monoclinic HfO2 (P21/c), Mg on Hf's site, charge -2, atom: Hf with 7 O at 2.00 to 2.30 Å, 3.2 Å from the defect | r2SCAN ΔSCF (remark: such values missed their lab check, which had only other elements; the frozen core may make Hf's shifts 10 to 20% too large) | EB(Hf 4f) − EB(Hf 4f, perfect crystal) -0.58 eV | initial-state term of ΔEB(Hf 4f) (defective minus perfect crystal) -0.58 eV | screening contribution to the Hf 4f binding-energy shift with respect to the pristine crystal 0.00 eV
amorphous HfO2 between TiN(001) electrodes with 5.2 more O per nm², Hf atom (bonded to 7 O at 2.07 to 2.24 Å and 1 N at 2.73 Å; bonded to the added O; 2.6 Å into the amorphous HfO2 from the electrode's outer plane) at interstitial O (1.8 Å into the amorphous HfO2 from the electrode's outer plane) in a stack | r2SCAN ΔSCF (remark: atoms' shifts narrowly missed their lab check; one small model of the interface; the stack has a lower, rebuilt form; includes a wider rearrangement of the stack; atoms move off their sites; the shift's zero is unsure by a few tenths of an eV; the frozen core made Hf's shifts 21% too large in test molecules) | Hf 4f binding energy minus its average over sites 3 to 5.5 Å from the metal in amorphous HfO₂ without the defect -0.23 eV
all-amorphous HfO₂-on-SiO₂ stack, Hf atom (bonded to 6 O at 2.01 to 2.81 Å; 2.0 Å from the defect's centre; 4.8 Å into the amorphous HfO2 from the interface) at an O vacancy (charge 0; 5.5 Å into the amorphous HfO2 from the interface) in a stack | PBEsol ΔSCF on HSE06 geometries (remark: atoms' shifts narrowly missed their lab check; one small model of the interface; the frozen core made Hf's shifts 21% too large in test molecules) | Hf 4f binding energy shift relative to the average inside the defect-free amorphous HfO₂ -0.96 eV | initial-state Hf 4f CLS vs. the mean line of the defect-free a-HfO₂ interior -0.49 eV | final-state term in ΔEB(Hf 4f), taking the interior mean of the defect-free amorphous HfO₂ as zero -0.47 eV
ordered Hf₀.₅Zr₀.₅O₂ (Pc, No. 7), Sc_Hf center, polar orthorhombic phase, Hf and Zr in alternate (001) planes, charge -1, atom: Hf with 7 O at 2.05 to 2.26 Å, 3.5 Å from the defect | HSE06 ΔSCF on r2SCAN geometries (remark: such values missed their lab check, which had only other elements; the frozen core may make Hf's shifts 10 to 20% too large) | EB(Hf 4f) − EB(Hf 4f, perfect crystal) -0.21 eV
amorphous HfO2 on amorphous Al2O3, Hf atom (bonded to 5 O at 1.96 to 2.09 Å; 1.0 Å into the amorphous HfO2 from the interface) in a stack | r2SCAN ΔSCF on HSE06 geometries (remark: atoms' shifts narrowly missed their lab check; one small model of the interface; the frozen core made Hf's shifts 21% too large in test molecules) | Hf 4f BE shift (reference: mean peak position inside the amorphous HfO₂ film) 0.21 eV
o-phase Hf₀.₅Zr₀.₅O₂(100) on an amorphous SiO₂ layer, Hf atom (bonded to 8 O at 2.07 to 2.51 Å; 1.1 Å into the orthorhombic Hf0.5Zr0.5O2 from the interface) in a stack | r2SCAN ΔSCF on HSE06 geometries (remark: atoms' shifts narrowly missed their lab check; one small model of the interface; the alloy is an ordered stand-in; the frozen core made Hf's shifts 21% too large in test molecules) | Hf 4f binding energy minus its mean value inside the orthorhombic Hf₀.₅Zr₀.₅O₂ 0.39 eV
all-amorphous HfO₂-on-In₂O₃ stack, Hf atom (bonded to 5 O at 1.97 to 2.46 Å and 1 N at 2.05 Å; bonded to the added N; 0.9 Å into the amorphous HfO2 from the interface) at an O vacancy with added NH (charge +4; 1.3 Å into the amorphous In2O3 from the interface) in a stack | HSE06 ΔSCF (remark: atoms' shifts narrowly missed their lab check; one small model of the interface; includes a wider rearrangement of the stack; atoms move off their sites; the passivant doesn't stay bonded at the defect; the frozen core made Hf's shifts 21% too large in test molecules) | Hf 4f CLS vs. the same atom with the defect absent 0.47 eV